AgCu2TaSe4 (space group Pma2)
functional: DFT (r2SCAN)
total magnetic moment per atom: 0.0 μB/atom